Simulation summary

An ordered monolayer of the carboxylic acid C9H18O2 (R-COOH → RCOO* + ½ H2, R = octyl) on uncoated ZrN(100) substrate was studied in r2SCAN+rVV10 on rev-vdW-DF2 geometries (remark: this kind of calculation missed its lab check), where its grafting density giving the lowest per-molecule energy (of 3.18, 3.82 and 4.77) equals 4.77 molecules/nm². Within r2SCAN+rVV10, a 5-atom Mn cluster on bare W-terminated WC(0001) (lowest flat-lying form) is found to have a smallest Mn-Mn separation within the cluster of 2.69 Å, a closest contact with a surface W atom of 2.66 Å, a Σq_Bader over the cluster atoms of 0.68 e, a Hirshfeld net spin population N↑ − N↓ of the cluster of 20.4 Bohr magnetons and a binding energy of the cluster to the surface, relative to the free cluster in the same frozen geometry (positive if bound) of 12.40 eV. Within hybrid DFT (HSE06), the Pd interstitial (Pd_{i}) in hafnon (HfSiO4) (remark: a lower state may be missing; less sure for a partly filled d or f shell; the carriers may be the host's own; a charge may not be stable; the host's gap may be too narrow; this method missed its lab check) is found to have a (4−/2−) charge transition level above the VBM of 6.79 eV and a (4−/2−) charge transition level below the CBM of 0.45 eV. Within PBEsol on r2SCAN geometries, a Pd-on-Mo substitution (PdMo) in MoN in #62 (rich limits set by the pure elements or spontaneous vacancies, ignoring other compounds) (remark: not checked against measurements; the perfect host can distort, which makes this less sure) is found to have a Pd impurity formation energy in the Mo-rich limit, referenced to bulk Pd of 2.94 eV and a Pd impurity formation energy in the N-rich limit, referenced to bulk Pd of 1.87 eV. Within RPBE at r2SCAN's lattice, an Al-on-Mg substitution complexed with the H interstitial (Al_{Mg}–H_{i}) in MgO (charge 0, Cs symmetry, local vibrational mode: the 3rd highest of 4) is found to have a vibrational wavenumber in the harmonic approximation using a cell with 78 sites and a single k point of 1513 cm-1. Within DD-PBE0 on HSE06 geometries, Bi at a substitutional site (BiSi) in Si (charge 0, spin 1/2, about Td symmetry, nucleus: Si with 4 Si at 2.36 Å, 4.48 Å from the atom with the most spin, mean of 6 alike) (remark: the cell is far too small for this state) is found to have a net unpaired spin inside the atomic Voronoi polyhedron of 0.003 electrons. CoCp(CO)2 adsorbed on bare Al(111) (coverage 0.91 per nm², intact) was studied in r2SCAN+rVV10 (remark: partly dissociated, with a bond stretched by over 18%), where its deformation energy of the surface equals 0.26 eV, its ΔE_def of the adsorbate equals 4.54 eV, its interaction energy between the distorted adsorbate and distorted surface equals -6.11 eV and its nonlocal vdW term of the adsorption energy equals -0.52 eV. An O atom (bonded to 3 Ga; 3.39 Å from the defect) at interstitial H (charge -1; as a hydroxyl; nearest metals Ga at 2.2 Å, Ga at 2.4 Å, In at 2.7 Å, In at 3.0 Å and Ga at 3.2 Å) in amorphous In-Ga oxide (In:Ga = 1:5) was studied in DFT (r2SCAN) (remark: not checked against measurements; a learned potential made the glass; metals trap two of the electrons, and in HSE06 such forms are almost never as stable as charge +1; includes a lasting rearrangement of the glass; without the cell's charged background, about 0.2 eV higher per unit of positive charge; with the core hole its sign may differ), where its initial-state chemical shift of the O 1s binding energy from its mean in the defect-free film equals -0.47 eV and its O 1s binding energy shift without final-state effects, relative to the same atom in the absence of the defect equals -0.48 eV. Within HSE06 on r2SCAN geometries, an O atom (bonded to 2 In and 1 Zn at 1.93 to 2.16 Å) in amorphous In-Zn oxide (In:Zn = 5:1) (defect-free, quenched sample 5) (remark: such values missed their lab check; a learned potential made the glass) is found to have a C_Q(¹⁷O) of -4.20 MHz. A Ni-on-Si substitution (NiSi) in 3C-SiC (3C polytype, charge +1, spin 1/2, about C3v symmetry, nucleus: Ni with 4 C at 1.92 to 1.93 Å, part of the defect and with the most spin) was studied in PBEsol on HSE06 geometries (remark: transition-metal guests' couplings missed their lab check; the orbital term is left out, and may be large), where its axial nickel-61 hyperfine coupling constant b (convention A∥ = a + 2b) equals -40.8 MHz. An O atom (bonded to 1 In and 2 Ga; 3.29 Å from the defect) at interstitial H (charge -1; as a hydroxyl; nearest metals Ga at 2.4 Å, Ga at 2.8 Å, Zn at 2.8 Å, In at 2.9 Å and In at 3.1 Å) in a-In–Ga–Zn–O with cation ratio In:Ga:Zn = 2:3:1 was studied in LAK on r2SCAN geometries (remark: such values missed their lab check; a learned potential made the glass; it may ionize in a larger cell; metals trap two of the electrons, and in HSE06 such forms are almost never as stable as charge +1; includes a lasting rearrangement of the glass), where its C_Q(¹⁷O) equals 4.46 MHz. An O atom (of a hydroxyl; neighbours Zn at 1.96 Å (which has 3 O), Zn at 2.13 Å (4 O), Zn at 2.25 Å (4 O); H at 0.984 Å; 0.98 Å from the defect) at an O vacancy holding two H (charge +2; as one H on metal and a hydroxyl; the missing O was bonded to 1 Ga and 2 Zn; nearest metals Ga at 1.7 Å, Zn at 2.1 Å, Zn at 2.1 Å, Zn at 2.9 Å and Zn at 3.8 Å) in amorphous oxide of Ga and Zn in the atomic ratio 1:1 was studied in HSE06 ΔSCF on r2SCAN geometries (remark: a learned potential made the glass; without the cell's charged background, about 0.2 eV higher per unit of positive charge), where its ΔEB(O 1s) with respect to the pristine-film O average equals 1.71 eV. the reaction N2H4* → NH2NH* + H* on Mo(110) precovered with 1.1 PhMe per nm² (1.75 nm² cell) was studied in RPBE//rev-vdW-DF2 (remark: the clean surface's cell may differ in width), where its change in apparent activation energy relative to the clean surface, both measured from the gas phase equals 0.11 eV. Within harmonic transition-state theory on rev-vdW-DF2, the reaction Ru(chd)(CO)3* → Ru(cyclo[CH2CHCHCHCHCH])(CO)3* + H* on Al/Ru-terminated RuAl(110) (chd: 1,3-cyclohexadiene) (remark: this method missed its lab check on barriers; the barrier may be far too high, as the path may not begin at the reactant's lowest pose) is found to have a log10 of the forward rate coefficient in s⁻¹ at 200 °C of -2.7, a log10 of the forward rate coefficient in s⁻¹ at 300 °C of 0.4, a log10 of the forward rate coefficient in s⁻¹ at 400 °C of 2.5 and a common logarithm of the reaction probability per molecule striking the surface from the gas at 300 °C of 0.0. Within harmonic transition-state theory on rev-vdW-DF2, the reaction CHCHCC(O)CH2CH2CC* + O* → CCHCC(O)CH2CH2CC* + OH* on Ir(100) (remark: this method missed its lab check on barriers) is found to have a log10 of the forward reaction rate per site in s⁻¹ at unit coverages and 200 °C of 4.3, a log10 of the forward reaction rate per site in s⁻¹ at unit coverages and 300 °C of 5.8, a log10 of the forward reaction rate per site in s⁻¹ at unit coverages and 400 °C of 6.8 and a log10(k_rev/s⁻¹) at 300 °C, per site at unit coverages of 8.4. Within ωB97M-V//ωB97X-D3(BJ), gaseous CuO(acac) (acac: acetylacetonate) (remark: the singlet is spin-contaminated, so the true gap may be twice this) is found to have a singlet energy relative to the triplet of 20.7 kJ mol⁻¹. tetragonal (P42/nmc) ZrO2:Sc with Sc at a cation-site fraction of 12.5% and compensating V_O at an O-site fraction of 3.12% (clamped to the polar phase's (111) plane at -2% biaxial strain, in its own lowest orientation, one quasi-random Zr28Sc4O62 cell) was studied in DFT (PBEsol) (remark: the same calculation in r2SCAN+rVV10 missed its lab check), where its εr^S (static, mean) equals 36.2, its zero-frequency out-of-plane permittivity, strain-clamped, with the fourfold axis roughly 55° from the film normal equals 39.2, its lowest principal static dielectric constant at constant strain equals 22.1, its intermediate principal clamped static permittivity ε^S equals 42.7 and its highest principal static k value at fixed strain equals 43.9. A Zn atom (bonded to 4 O; 3.97 Å from the defect) at an O vacancy (charge 0; the missing O was bonded to 1 Ga and 2 Zn; nearest metals Zn at 1.3 Å, Ga at 1.6 Å, Ga at 2.8 Å, Zn at 2.9 Å and Zn at 3.4 Å) in a-In–Ga–Zn–O with cation ratio In:Ga:Zn = 1:3:6 was studied in LAK on r2SCAN geometries (remark: such values missed their lab check; a learned potential made the glass), where its ⁶⁷Zn quadrupolar coupling constant C_Q equals 48.0 MHz. A Si atom (bonded to 1 O at 1.64 Å and 3 Si at 2.36 to 2.48 Å; 2.5 Å from the defect's centre; 1.1 Å into the Si from the interface) at a regular Si-Si bond with added F (charge -1; 1.0 Å into the Si from the interface) in a stack of Si4O5N2 on Si(001) was studied in HSE06 ΔSCF (remark: atoms' shifts narrowly missed their lab check; one small model of the interface; atoms move off their sites; a bond of the stack has broken; the frozen core made Si's shifts 12% too large in test molecules), where its Si 2p CLS vs. the average BE inside defect-free Si equals 0.50 eV. A Si atom (bonded to 3 O at 1.60 to 1.85 Å and 1 C at 1.88 Å; 2.5 Å from the defect's centre; 1.0 Å into the amorphous SiO2 from the interface) at an O vacancy (charge +2; 1.7 Å into the amorphous SiO2 from the interface) in a stack of SiO2 on 4H-SiC(11-20) was studied in HSE06 ΔSCF (remark: atoms' shifts narrowly missed their lab check; one small model of the interface; a bond of the stack has broken; the frozen core made Si's shifts 12% too large in test molecules; includes this model's interface dipole), where its Si 2p CLS vs. the mean BE inside defect-free 4H-SiC equals 3.86 eV. Within r2SCAN + one-dimensional multiphonon theory with HSE06 coupling, Al on Ge's site next to N on Ge's site in diamond-cubic Ge in Fd-3m (net spin 1 μB at charge -1 and 0 μB at charge -2) (remark: one charge is never the lowest (negative U); the carrier changes its orbital on the way; such values missed their lab check badly, and real capture can be far faster) is found to have an electron capture cross section by direct multiphonon emission at room temperature for the defect in charge state -1 of 1.2e-15 cm². Within HSE06//r2SCAN+rVV10, the reaction OH(surface) + HCl(g) → Cl(surface) + H2O(g) on hydroxylated monoclinic ZrO2(001), with 7.5 bridging OH per nm², after replacing 3.7 OH per nm² by Cl (1.07 nm² cell) (remark: not checked against measurements) is found to have an integral reaction energy at this coverage, averaged from zero coverage of -0.04 eV and an average ΔE of reaction over the coverage range from 1.9 per nm² to the present coverage of -0.08 eV. Within optB88-vdW//rev-vdW-DF2, the reaction Rh(CH2CHCH2)(CO)2* → Rh(CH2CHCH)(CO)2* + H* on Si-terminated MnP-type RhSi(011) (axes b < a < c) precovered with 12.6 Si per nm² (1.58 nm² cell) (remark: the same calculation in rev-vdW-DF2 missed its lab check on clean surfaces' barriers; the surface itself rearranges; the search may have missed a lower arrangement of the layer) is found to have an ETS relative to the gas-phase reactant of -0.76 eV. A Ga atom (bonded to 3 C, and to O of the surface) of intact adsorbed GaMe3 on amorphous HfO2 with 6.7 F atoms/nm² (coverage 0.84 per nm²) was studied in PBEsol ΔSCF on r2SCAN+rVV10 geometries (remark: its lab check passed, but had no case like this; one small patch, and a learned potential made the glass; the surface is metastable, as it has a lower form; its calibration, in a metal, may not carry over), where its Ga 2p3/2 core-level binding energy (CLBE, from the surface's pre-adsorption vacuum level, aligned to one measured peak) equals 1122.23 eV.